DFT results

According to kinetic Monte Carlo on BEEF-vdW (VASP), oxygen on a monolayer of Pd on Au(111), after 1 L of O2 at 700 K has an oxygen coverage of 0.00 ML.